Relaxed structures from a DFT study of interstitial Mg at the threading mixed (a+c) dislocation in AlN (P63mc)

They can include metastable forms and reference structures, such as a clean host or a free molecule. Learned potentials proposed many of the starting structures, and made any amorphous part.

The defect in the dipole's cell (Al336MgN336), relaxed in r2SCAN:
673
Lattice="18.421 -18.8895 1.8583 18.7425 18.8895 -2.6399 0 0 9.9566" pbc="T T T"
N 13.609 11.739 -1.671
N 22.912 11.653 -1.532
Al 27.481 7.236 -1.426
N 16.74 11.739 -1.406
N 19.859 11.691 -1.39
Al 25.941 9.854 -1.274
N 18.56 14.405 -1.167
N 21.608 14.371 -1.243
Al 26.058 4.576 -1.078
Al 24.432 7.206 -1.095
Al 13.511 9.908 -1.116
N 15.436 14.496 -1.149
Al 15.114 7.188 -0.99
Al 22.884 9.868 -0.995
Al 24.478 12.52 -1.008
Al 23.021 4.523 -0.873
Al 18.261 7.207 -0.881
Al 21.366 7.199 -0.917
Al 16.671 9.906 -0.909
Al 19.801 9.886 -0.871
N 20.428 17.1 -0.922
N 17.354 17.159 -0.864
Al 27.883 2.014 -0.82
Al 16.825 4.51 -0.808
Al 19.945 4.517 -0.789
Al 15.175 12.628 -0.818
Al 21.433 12.565 -0.791
Al 24.81 1.862 -0.735
Al 18.34 12.587 -0.728
Al 34.501 0.986 -0.59
Al 31.396 1.197 -0.646
Al 18.655 1.82 -0.608
Al 21.736 1.823 -0.649
Al 17.103 15.335 -0.477
Al 20.144 15.285 -0.517
N 31.876 4.678 -0.307
Al 18.954 18.017 -0.204
Al 9.442 0.457 -0.072
Al 33.404 3.692 -0.08
N 7.094 4.415 -0.013
Al 6.563 0.783 0.067
Al 3.512 0.872 0.091
Al 13.169 -3.684 0.222
N 28.963 4.658 0.299
N 8.826 7.095 0.294
Al 30.319 -6.304 0.375
Al 5.432 3.541 0.397
N 10.374 4.27 0.477
N 27.431 7.256 0.454
N 10.386 9.896 0.458
N 8.729 -4.67 0.636
Al 8.62 3.437 0.604
N 25.898 9.883 0.61
Al 11.765 -6.377 0.701
Al 30.534 3.915 0.708
Al 7.187 6.208 0.695
N 11.963 7.113 0.652
N 7.181 -7.279 0.793
N 26.04 4.564 0.802
N 24.409 7.213 0.791
N 13.534 9.93 0.793
Al 29.008 6.411 0.87
N 15.128 7.183 0.919
N 22.856 9.888 0.897
N 24.424 12.562 0.879
Al 10.255 -9.025 0.967
Al 10.281 -3.873 1
N 13.668 4.411 0.956
N 23.022 4.518 1.018
Al 10.357 6.125 1.038
N 18.267 7.206 1.021
N 21.36 7.203 0.977
Al 27.471 9.008 1.032
N 16.677 9.919 0.996
N 19.788 9.902 1.028
N 32.696 -1.569 1.065
N 27.928 1.96 1.067
N 16.842 4.493 1.098
N 19.956 4.508 1.109
N 21.393 12.597 1.105
N 15.182 12.684 1.09
Al 8.752 -6.417 1.203
N 5.848 -4.579 1.182
N 21.749 1.812 1.25
N 24.819 1.854 1.16
Al 11.934 8.968 1.199
N 18.312 12.62 1.174
N 29.538 -0.548 1.303
N 34.519 1.047 1.315
N 31.437 1.333 1.256
N 12.489 1.616 1.318
N 15.585 1.765 1.295
N 18.671 1.804 1.293
Al 25.977 6.348 1.287
N 23.519 -0.879 1.429
N 26.538 -0.754 1.364
Al 27.61 3.749 1.352
Al 13.552 6.256 1.418
Al 24.413 8.983 1.368
Al 13.491 11.786 1.379
N 20.086 15.327 1.378
N 17.037 15.373 1.41
Al 32.618 -3.313 1.529
N 7.805 -1.97 1.504
N 17.401 -0.915 1.537
N 20.465 -0.899 1.479
Al 12.146 3.444 1.531
Al 22.922 6.309 1.528
Al 15.087 9.01 1.479
N 25.269 -3.569 1.644
N 28.143 -3.305 1.605
N 4.751 -1.835 1.629
N 11.31 -1.332 1.623
N 14.329 -0.993 1.617
Al 24.591 3.65 1.599
Al 16.713 6.308 1.597
Al 19.836 6.309 1.627
Al 18.233 9.004 1.603
Al 21.341 8.985 1.562
Al 22.929 11.647 1.558
N 22.322 -14.389 1.718
N 19.205 -14.344 1.741
Al 7.406 -3.751 1.739
N 19.187 -3.612 1.71
N 22.241 -3.61 1.657
Al 34.333 -0.76 1.712
Al 15.307 3.583 1.705
Al 21.529 3.616 1.72
Al 16.719 11.705 1.665
Al 19.856 11.676 1.691
N 18.909 18.058 1.692
N 20.905 -6.322 1.832
N 24.021 -6.325 1.846
N 16.143 -3.634 1.838
Al 31.291 -0.53 1.803
N 9.411 0.489 1.79
Al 26.417 1.043 1.797
Al 18.435 3.613 1.755
N 33.381 3.77 1.792
Al 21.598 14.352 1.843
N 16.146 -14.283 1.897
N 20.922 -11.693 1.864
N 24.071 -11.739 1.918
N 19.413 -9 1.936
N 22.529 -9.029 1.902
N 17.82 -6.313 1.933
Al 20.247 0.911 1.931
Al 23.329 0.932 1.872
Al 29.571 1.381 1.874
Al 15.483 14.431 1.929
Al 18.547 14.386 1.912
Al 18.858 -17.974 1.994
N 17.826 -11.654 1.968
N 25.678 -9.031 2.017
N 27.178 -6.241 1.992
Mg 29.748 -4.334 1.971
Al 4.434 -3.644 2.009
Al 28.125 -1.543 2.013
N 6.569 0.822 1.956
Al 14.111 0.836 1.995
N 3.527 0.898 1.988
Al 17.171 0.899 1.965
N 16.332 -8.986 2.115
N 13.139 -3.759 2.087
Al 22.034 -1.794 2.112
Al 25.1 -1.739 2.067
Al 33.034 1.99 2.063
Al 20.734 -15.295 2.231
N 14.765 -11.613 2.239
N 14.766 -6.345 2.167
Al 18.972 -1.801 2.167
Al 11.17 0.525 2.171
Al 17.358 17.132 2.216
Al 20.415 17.076 2.157
Al 17.662 -15.259 2.317
N 30.395 -6.256 2.327
Al 20.745 -4.511 2.325
Al 23.804 -4.499 2.306
Al 26.85 -4.384 2.337
Al 15.919 -1.825 2.259
Al 9.487 -1.481 2.333
Al 6.363 -1.014 2.293
N 5.454 3.575 2.303
Al 22.467 -12.617 2.42
N 13.262 -8.979 2.437
Al 22.475 -7.219 2.446
Al 17.703 -4.511 2.422
Al 12.886 -1.971 2.384
Al 3.277 -0.921 2.371
Al 19.367 -12.584 2.451
Al 20.968 -9.908 2.491
Al 24.09 -9.929 2.527
Al 19.38 -7.207 2.494
Al 25.621 -7.191 2.529
N 8.638 3.445 2.496
N 30.409 3.71 2.471
Al 16.311 -12.545 2.641
Al 17.888 -9.886 2.605
N 11.713 -6.346 2.578
Al 14.701 -4.557 2.635
N 7.217 6.228 2.603
N 11.723 -11.601 2.655
Al 27.225 -9.951 2.736
Al 16.33 -7.209 2.673
Al 8.198 1.601 2.655
Al 5.123 1.747 2.673
Al 2.046 1.805 2.691
N 28.954 6.364 2.749
N 10.204 -8.998 2.848
Al 28.805 -7.125 2.819
N 10.149 -3.659 2.77
Al 31.954 4.601 2.802
Al 14.834 -9.86 2.869
N 27.425 8.98 2.914
Al 13.295 -12.482 3.031
Al 13.291 -7.215 2.999
Al 7.098 4.38 3.05
N 10.413 6.127 2.96
N 8.694 -6.362 3.081
Al 11.703 -4.559 3.097
N 11.979 8.957 3.115
N 27.519 3.674 3.218
N 25.927 6.314 3.173
Al 11.786 -9.858 3.255
N 13.582 6.242 3.328
N 24.377 8.966 3.255
N 13.614 11.74 3.321
Al 10.265 -7.253 3.445
N 32.411 -3.361 3.378
N 12.131 3.451 3.424
Al 29.081 4.618 3.419
N 22.885 6.287 3.421
Al 8.801 7.092 3.353
N 15.126 8.995 3.386
N 22.914 11.653 3.446
N 24.533 3.612 3.49
N 16.716 6.292 3.501
N 19.816 6.294 3.526
N 18.238 9.004 3.505
N 21.325 8.98 3.456
Al 10.382 9.921 3.5
N 7.301 -3.663 3.603
N 34.309 -0.734 3.602
N 15.288 3.562 3.612
N 21.486 3.587 3.618
Al 10.408 4.297 3.558
Al 27.482 7.235 3.553
N 16.753 11.727 3.572
N 19.865 11.689 3.588
N 31.31 -0.588 3.684
N 26.377 1.005 3.701
N 18.405 3.588 3.658
Al 11.942 7.122 3.714
Al 25.942 9.854 3.704
N 21.618 14.372 3.734
Al 8.851 -4.627 3.756
N 20.205 0.878 3.832
N 23.285 0.897 3.774
N 29.536 1.307 3.767
Al 13.53 9.898 3.839
N 18.591 14.411 3.81
N 15.579 14.494 3.805
N 18.872 -17.946 3.895
Al 7.23 -7.261 3.892
N 4.362 -3.595 3.898
N 28.109 -1.552 3.905
N 14.084 0.8 3.889
N 17.136 0.865 3.863
N 33.024 2.026 3.948
Al 26.058 4.579 3.9
Al 24.433 7.207 3.883
N 21.997 -1.828 4.013
N 25.074 -1.777 3.976
N 11.15 0.554 4.045
Al 13.644 4.452 4.018
Al 15.118 7.186 3.984
Al 22.885 9.869 3.984
Al 24.479 12.52 3.97
N 20.749 -15.27 4.133
N 18.93 -1.837 4.065
Al 23.018 4.526 4.106
Al 18.262 7.205 4.097
Al 21.366 7.2 4.061
Al 16.675 9.903 4.071
Al 19.803 9.886 4.107
Al 15.206 12.656 4.149
N 20.435 17.101 4.058
N 17.367 17.161 4.12
N 17.668 -15.226 4.211
N 20.716 -4.538 4.222
N 23.802 -4.528 4.209
N 26.902 -4.446 4.236
N 15.876 -1.866 4.154
Al 32.748 -1.563 4.162
N 9.429 -1.377 4.232
N 6.304 -0.958 4.195
Al 24.8 1.874 4.246
Al 27.877 2.023 4.156
Al 16.825 4.509 4.169
Al 19.944 4.517 4.189
Al 18.346 12.592 4.243
Al 21.436 12.566 4.186
N 19.364 -12.566 4.347
N 22.478 -12.596 4.322
N 22.464 -7.23 4.348
Al 5.863 -4.601 4.281
N 17.658 -4.543 4.314
Al 30.829 -3.77 4.329
N 12.866 -2.028 4.261
N 3.221 -0.873 4.269
Al 31.392 1.215 4.342
Al 21.732 1.825 4.33
N 20.96 -9.902 4.39
N 24.102 -9.926 4.435
N 19.352 -7.219 4.389
N 25.639 -7.209 4.443
Al 29.527 -0.513 4.397
Al 34.519 1.007 4.402
Al 12.492 1.683 4.389
Al 15.571 1.794 4.371
Al 18.654 1.82 4.371
N 16.292 -12.522 4.527
N 17.864 -9.882 4.496
N 14.636 -4.595 4.518
Al 23.512 -0.865 4.513
Al 26.537 -0.736 4.48
N 8.147 1.665 4.545
Al 17.129 15.332 4.515
Al 20.156 15.286 4.464
Al 17.389 -17.03 4.616
N 16.283 -7.226 4.561
Al 7.753 -2.045 4.605
Al 17.389 -0.892 4.617
Al 20.453 -0.885 4.56
N 2.002 1.846 4.589
N 5.081 1.793 4.571
N 27.267 -9.948 4.65
Al 22.242 -3.595 4.739
Al 25.307 -3.548 4.744
Al 28.294 -3.293 4.71
Al 4.726 -1.866 4.708
Al 11.284 -1.211 4.72
Al 14.319 -0.951 4.695
N 31.866 4.67 4.669
Al 19.245 -14.372 4.823
Al 22.345 -14.415 4.793
N 14.792 -9.87 4.754
N 28.889 -7.082 4.771
Al 19.183 -3.596 4.792
Al 18.958 18.018 4.776
N 13.246 -12.507 4.908
Al 20.938 -11.701 4.943
N 13.231 -7.244 4.881
Al 20.902 -6.309 4.908
Al 24.015 -6.306 4.913
Al 16.146 -3.609 4.925
Al 9.442 0.456 4.906
Al 33.402 3.697 4.898
Al 16.206 -14.317 4.989
Al 24.066 -11.745 4.987
Al 19.426 -8.996 5.018
Al 22.527 -9.021 4.977
Al 17.828 -6.3 5.017
N 11.615 -4.641 4.963
Al 6.563 0.783 5.045
N 7.093 4.413 4.964
Al 17.862 -11.665 5.054
N 11.737 -9.883 5.135
Al 25.661 -9.02 5.088
Al 27.178 -6.222 5.063
Al 3.514 0.872 5.069
Al 16.36 -8.984 5.205
Al 13.169 -3.684 5.201
Al 14.818 -11.635 5.334
N 10.206 -7.285 5.323
Al 14.788 -6.326 5.262
N 28.966 4.648 5.281
N 8.825 7.086 5.267
Al 5.432 3.539 5.374
N 27.431 7.253 5.432
N 10.391 9.871 5.408
Al 13.306 -8.991 5.532
N 10.373 4.266 5.454
N 8.731 -4.67 5.614
Al 8.619 3.434 5.581
N 11.963 7.103 5.631
N 25.899 9.882 5.588
Al 11.765 -6.377 5.679
Al 30.502 -6.238 5.75
Al 30.534 3.9 5.701
Al 7.185 6.204 5.671
Al 11.782 -11.629 5.754
N 7.183 -7.279 5.771
N 26.043 4.559 5.782
Al 29.008 6.405 5.848
N 24.411 7.211 5.77
N 13.559 9.872 5.757
Al 10.256 -9.025 5.946
N 13.668 4.406 5.934
N 15.136 7.167 5.897
N 22.857 9.887 5.875
N 24.425 12.562 5.857
N 31.112 -4.401 5.989
Al 10.282 -3.872 5.979
N 32.727 -1.582 6.042
N 27.93 1.947 6.044
N 23.026 4.514 5.998
Al 10.356 6.12 6.016
N 18.27 7.202 6
N 21.362 7.2 5.956
Al 27.471 9.005 6.01
N 16.681 9.912 5.981
N 19.791 9.9 6.006
N 24.83 1.841 6.145
N 16.845 4.487 6.076
N 19.959 4.506 6.088
N 18.321 12.617 6.148
N 21.395 12.597 6.082
N 15.199 12.665 6.058
Al 8.753 -6.417 6.181
N 5.851 -4.579 6.159
N 31.434 1.334 6.237
N 21.754 1.809 6.229
Al 11.935 8.955 6.175
N 29.553 -0.562 6.271
N 34.522 1.039 6.304
N 12.489 1.614 6.296
N 15.586 1.763 6.274
N 18.674 1.802 6.271
Al 27.611 3.737 6.332
Al 25.978 6.343 6.266
Al 24.414 8.981 6.346
Al 32.607 -3.412 6.44
N 23.534 -0.887 6.41
N 26.577 -0.792 6.368
Al 13.553 6.249 6.395
Al 13.604 11.667 6.399
N 20.083 15.325 6.36
N 17.025 15.358 6.418
N 17.35 -16.99 6.514
N 7.806 -1.97 6.482
N 17.403 -0.916 6.515
N 20.472 -0.902 6.458
Al 12.146 3.441 6.51
Al 22.924 6.306 6.506
Al 15.101 8.982 6.463
Al 21.343 8.984 6.54
Al 22.931 11.646 6.536
N 22.26 -3.613 6.638
N 25.329 -3.585 6.637
N 28.35 -3.409 6.571
N 4.754 -1.835 6.608
N 11.31 -1.333 6.601
N 14.33 -0.994 6.596
Al 24.595 3.642 6.58
Al 16.718 6.3 6.577
Al 19.838 6.307 6.606
Al 18.238 9 6.582
Al 16.734 11.706 6.639
N 22.322 -14.39 6.696
N 19.206 -14.342 6.719
Al 7.409 -3.752 6.717
N 19.194 -3.612 6.689
Al 34.33 -0.778 6.711
Al 15.308 3.58 6.684
Al 18.437 3.611 6.734
Al 21.532 3.613 6.699
Al 19.86 11.675 6.667
N 18.898 18.055 6.672
N 20.922 -11.693 6.842
N 20.906 -6.322 6.808
N 24.024 -6.33 6.818
N 16.145 -3.634 6.816
Al 31.308 -0.558 6.777
N 9.412 0.488 6.768
Al 26.434 1.018 6.787
N 33.381 3.771 6.769
Al 21.596 14.351 6.822
N 16.146 -14.282 6.876
N 17.825 -11.654 6.946
N 24.069 -11.741 6.895
N 19.413 -9 6.915
N 22.528 -9.029 6.88
N 17.82 -6.313 6.911
N 6.57 0.821 6.934
Al 17.173 0.898 6.943
Al 20.251 0.909 6.91
Al 23.336 0.925 6.852
Al 29.565 1.342 6.851
Al 15.419 14.439 6.886
Al 18.54 14.38 6.891
Al 18.863 -17.972 6.973
N 25.674 -9.039 6.998
N 27.186 -6.29 6.969
Al 4.44 -3.644 6.987
Al 28.201 -1.636 6.997
Al 14.112 0.835 6.973
N 3.529 0.899 6.967
Al 33.032 1.989 7.041
N 16.331 -8.987 7.093
N 14.766 -6.346 7.145
N 13.14 -3.76 7.066
Al 18.976 -1.802 7.146
Al 22.044 -1.797 7.092
Al 25.122 -1.756 7.055
Al 11.17 0.524 7.149
Al 20.408 17.076 7.134
Al 20.735 -15.295 7.209
N 14.763 -11.615 7.218
Al 15.921 -1.826 7.237
Al 17.339 17.126 7.189
Al 17.665 -15.254 7.297
Al 20.756 -4.511 7.303
Al 23.838 -4.503 7.284
Al 26.983 -4.411 7.305
Al 9.487 -1.482 7.311
Al 6.364 -1.014 7.272
N 5.453 3.572 7.281
Al 19.367 -12.583 7.43
Al 22.466 -12.618 7.398
N 13.262 -8.979 7.415
Al 22.475 -7.218 7.423
Al 17.706 -4.511 7.4
Al 12.886 -1.972 7.363
Al 3.279 -0.92 7.35
Al 20.967 -9.907 7.47
Al 24.087 -9.933 7.506
Al 19.381 -7.206 7.471
Al 25.613 -7.197 7.505
N 8.637 3.442 7.473
N 30.413 3.718 7.465
Al 16.31 -12.543 7.62
N 11.722 -11.603 7.633
Al 17.888 -9.886 7.583
N 30.436 -6.374 7.621
N 11.712 -6.347 7.557
Al 14.702 -4.557 7.613
Al 8.198 1.6 7.633
N 7.21 6.218 7.58
Al 27.225 -9.966 7.701
Al 16.33 -7.209 7.651
N 10.149 -3.659 7.749
Al 5.123 1.746 7.651
Al 2.046 1.805 7.67
N 28.952 6.366 7.726
Al 14.833 -9.861 7.847
N 10.204 -8.999 7.826
Al 28.743 -7.193 7.827
Al 31.958 4.606 7.784
N 10.41 6.121 7.939
N 27.424 8.98 7.892
Al 13.291 -12.486 8.008
Al 13.291 -7.215 7.977
Al 30.705 -4.474 7.973
Al 7.096 4.375 8.028
N 8.694 -6.362 8.059
Al 11.703 -4.56 8.076
N 11.966 8.954 8.097
Al 11.785 -9.859 8.234
N 27.518 3.666 8.199
N 25.927 6.312 8.151
N 24.377 8.966 8.233
N 32.382 -3.422 8.28
N 13.581 6.24 8.306
Al 8.79 7.076 8.332
Al 10.265 -7.253 8.424
N 12.132 3.449 8.403
Al 29.076 4.621 8.394
N 22.886 6.285 8.399
N 15.113 9 8.374
N 21.324 8.98 8.435
N 24.536 3.604 8.469
Al 10.409 4.295 8.538
N 16.714 6.294 8.481
N 19.815 6.294 8.505
N 18.235 9.007 8.484
Al 10.337 9.866 8.495
N 7.3 -3.663 8.581
N 34.266 -0.771 8.598
N 15.288 3.561 8.59
N 18.405 3.588 8.637
N 21.487 3.585 8.597
Al 8.851 -4.628 8.734
N 31.31 -0.594 8.656
N 26.396 0.976 8.684
N 29.531 1.284 8.744
Al 11.942 7.119 8.691
N 17.137 0.865 8.842
N 20.208 0.877 8.81
N 23.29 0.891 8.752
N 18.875 -17.944 8.874
Al 7.231 -7.261 8.87
N 4.36 -3.595 8.877
N 28.185 -1.669 8.899
N 14.084 0.799 8.868
N 33.019 2.027 8.924
N 18.933 -1.836 9.043
N 22.003 -1.829 8.991
N 25.088 -1.79 8.955
N 11.149 0.553 9.023
Al 13.645 4.452 8.997
N 20.749 -15.27 9.111
N 15.877 -1.866 9.132
Al 32.67 -1.689 9.096
N 17.668 -15.227 9.191
N 20.717 -4.538 9.199
N 23.806 -4.533 9.184
N 26.924 -4.481 9.21
N 12.866 -2.028 9.24
N 9.429 -1.377 9.211
N 6.303 -0.958 9.173
N 3.217 -0.874 9.249
N 19.363 -12.567 9.325
N 22.475 -12.599 9.3
N 22.454 -7.232 9.326
Al 5.863 -4.601 9.26
N 17.658 -4.542 9.291
Al 15.571 1.794 9.35
N 20.957 -9.904 9.368
N 24.092 -9.934 9.413
N 19.349 -7.219 9.367
N 25.6 -7.225 9.42
Al 26.581 -0.784 9.438
Al 29.546 -0.543 9.376
Al 12.492 1.682 9.368
N 16.292 -12.522 9.506
N 17.863 -9.882 9.475
N 16.282 -7.225 9.539
N 14.636 -4.595 9.496
Al 20.456 -0.885 9.537
Al 23.524 -0.87 9.49
N 8.146 1.666 9.523
N 5.08 1.793 9.549
Al 17.389 -17.032 9.598
N 27.244 -9.985 9.62
Al 7.752 -2.044 9.583
Al 17.39 -0.892 9.595
N 1.998 1.845 9.568
N 14.792 -9.869 9.732
N 28.728 -7.234 9.72
Al 22.247 -3.597 9.714
Al 25.329 -3.564 9.701
Al 28.393 -3.434 9.735
Al 4.724 -1.866 9.687
Al 11.284 -1.211 9.698
Al 14.319 -0.951 9.673
Al 19.245 -14.372 9.802
Al 22.344 -14.416 9.771
N 30.073 -4.443 9.792
Al 19.183 -3.596 9.77
N 13.247 -12.505 9.885
Al 20.937 -11.702 9.921
N 13.23 -7.244 9.86
Al 20.898 -6.308 9.887
Al 24 -6.309 9.894
N 11.615 -4.641 9.942
Al 16.147 -3.609 9.903
Al 16.206 -14.317 9.967
Al 24.063 -11.75 9.965
Al 17.861 -11.665 10.033
Al 19.424 -8.996 9.996
Al 22.522 -9.022 9.954
Al 17.826 -6.3 9.995
Al 27.128 -6.252 10.032
N 11.737 -9.883 10.114
Al 25.651 -9.033 10.061
Al 16.359 -8.984 10.183
Al 14.787 -6.326 10.24
Al 14.818 -11.634 10.312
N 10.205 -7.285 10.302
Al 13.306 -8.991 10.51
Al 11.782 -11.629 10.731
N 17.341 -16.998 11.493
